compound; system; theory; remark; result
clean Ir(111); ordered monolayer of the alcohol C12H26O (R-OH → RO* + ½ H2, R = dodecyl), 3.93 molecules per nm², 1 per cell; rev-vdW-DF2; -; "number of gauche defects in the chains 0 per cell; number of adsorbate–surface bonds averaged over the molecules 1 per molecule; O(molecule)–Ir(surface) bond length 2.01 Å"
unfunctionalized RuAl(110); ordered monolayer of the thiol C18H38S (R-SH → RS* + ½ H2, R = octadecyl), 5.32 molecules per nm², 2 per cell; rev-vdW-DF2; r2SCAN+rVV10's magnetism here may be an artefact; "number of gauche defects in the chains 0 per cell; number of adsorbate–surface bonds averaged over the molecules 2 per molecule; bond length ⟨r(S_mol–Ru_surf)⟩ 2.34 Å"